DFT results

When a neutral Zn vacancy defect in ordered Mg0.5Zn0.5Te [#156] (calculated in a cell of 36 atoms) is calculated with GGA-PBEsol, the average outward breathing displacement of the defect's nearest neighbours is -0.105 Å and the largest displacement magnitude among host-lattice atoms is 0.375 Å.
We ran GGA-PBEsol on a neutral Al vacancy (next to 8 Al and 4 Ti) in TiAl2 [Cmcm] (36-atom cell) and found that its average outward breathing displacement of the defect's nearest neighbours is -0.016 Å and its largest displacement magnitude among host-lattice atoms is 0.084 Å.
We ran r²SCAN on a neutral B vacancy defect (next to 2 B, 3 Co, 2 Fe and 2 Ni) in FeCo2NiB4 [#38] (calculated in a cell of 24 atoms) (remark: doubtful) and found that its average outward breathing displacement of the defect's nearest neighbours is -0.004 Å and its largest displacement magnitude among host-lattice atoms is 0.083 Å.
We ran GGA-PBE on a neutral C antisite on the N site in Hf2TiCN2 [#139] (calculated in a cell of 30 atoms) and found that its average outward breathing displacement of the defect's nearest neighbours is -0.018 Å and its largest displacement magnitude among host-lattice atoms is 0.054 Å.